Computed values

* PtPb4 (100) surface [P4/nbm, tetragonal], t_film = 13.4 Å: GGA-PBE calculated band gap 0.00 eV [experiment: bulk PtPb4 (tetragonal, related to C16, P4/nbm): band gap = 0 eV (a metal, no gap)]
* InGaAl2Se5S [Pm]: PET-OMat-S (machine-learned potential) E_f -0.67 eV/atom
* NbWS4 [P-6m2, hexagonal], substitutional Ta impurity at the Nb site, 1-in-4 replacement: PBE+D3(BJ) lattice parameter a 3.224 Å, c 12.00 Å, average distance from the dopant site to its 6 nearest neighbors 2.447 Å, lattice volume change on a per-atom basis 0.171 %
* Hf3TiO8 [Immm, orthorhombic]: HSE06 hybrid DFT calculated band gap 4.25 eV
* LaTh3Zn2 (110) surface [Fmm2, orthorhombic], t_film = 7.3 Å: r2SCAN meta-GGA mean nearest-neighbor separation 2.990 Å, film thickness (nucleus to nucleus) 5.946 Å, shortest interatomic distance 2.752 Å
* Cd3F2Br3Cl [Fmm2, orthorhombic]: GGA-PBE average distance from Cl to its 3 nearest neighbors 2.680 Å
* 2H-aluminum nitride (11-20) surface, t_film = 9.4 Å: GGA-PBEsol CBM depth below vacuum 2.93 eV [experiment: AlN (P63mc): electron affinity = 1.9 eV]
* Re3Se4Cl [P-1, triclinic], isolated sheet, N = 2 layers: HSE06@PBE calculated band gap 1.75 eV [experiment: bulk Re3Se4Cl (P-1): optical gap = 1.48 eV (indirect, exfoliated multilayer flakes)]
* YThNi4B4C2 [Cmmm, orthorhombic]: AM05 electronic density of states near the Fermi level (within about 0.4 eV) 0.474 states/eV per atom
* Zn4TeSe3 [P-43m, cubic], substitutional Li impurity at the Zn site, 1-in-16 replacement: GGA-PBE lattice parameter a 5.847 Å, average distance from the dopant site to its 4 nearest neighbors 2.557 Å, lattice volume change on a per-atom basis -0.309 %
* SnSiO4 [I4_1/amd, tetragonal], neutral Si antisite on the Sn site, 36 atoms per supercell: HSE06@PBE calculated max. energy gap near EF 3.271 eV, calculated E_gap (HOMO-LUMO) 3.271 eV
* CsRbSnBr6 (110) surface [F-43m, cubic], t_film = 11.8 Å: PBE+D3(BJ) (remark: doubtful: it includes the strain energy of another functional's geometry) surface formation energy 0.21 J/m²
* YSc2N3 [I4/mmm, tetragonal], substitutional Mg impurity at the Sc site, 1-in-10 replacement: GGA-PBEsol (remark: doubtful) electronic density of states near the Fermi level (within about 0.4 eV) 0.147 states/eV per atom
* InGaNAs [P3m1, trigonal]: GGA-PBE (remark: doubtful) average band velocity magnitude at EF 3.356 10⁵ m/s
* Mn3Pt (0001) surface [P6_3/mmc, hexagonal], t_film = 7.9 Å: GGA-PBE (remark: doubtful) E_vac − EF 5.24 eV
* Zr2Se3S3 [Pm, monoclinic], isolated sheet, 1L: PBE0@PBE (remark: doubtful: the step to a band edge, which was taken from another method's bands, may not hold here) calculated band gap 2.07 eV
* HfTiIr2Si4 [Pm, monoclinic], substitutional Zn impurity at the Si site (site 4 of 4), 12.5% Zn-doped, at a (001) biaxial strain of +2% (ordered structure's axes): AM05 electronic density of states near the Fermi level (within about 0.4 eV) 0.506 states/eV per atom
* ScIn2AlN4 [C2/m, monoclinic], neutral N self-interstitial, 32 atoms per supercell: GGA-PBEsol calculated max. energy gap near EF 0.871 eV, calculated E_gap (HOMO-LUMO) 0.479 eV
* HfSSe [P-3m1, trigonal]: HSE03 calculated max. energy gap near EF 0.658 eV, calculated E_gap (HOMO-LUMO) 0.658 eV
* BaSrHf2O6 [Cmmm, orthorhombic]: SevenNet-0+D3(BJ) (machine-learned potential) θD^el 482.8 K
* LaRhSi3 (100) surface [I4mm, tetragonal], t_film = 6.4 Å: MACE-MPA-0 (machine-learned potential) surface formation energy 1.12 J/m²
* 2H-AgCoO2 [P63/mmc], (11-20) surface, 7.1 Å film: HSE06 hybrid DFT calculated band gap 1.81 eV
* ThCr2Si2 [I4/mmm], neutral Th interstitial, 25-atom cell: GGA-PBEsol largest atomic shift in the host crystal 0.878 Å
* Sc2InN3 [P-3m1], (10-10) surface, 11.2 Å film: r2SCAN meta-GGA (remark: doubtful: it includes the strain energy of another functional's geometry) surface formation energy 3.12 J/m²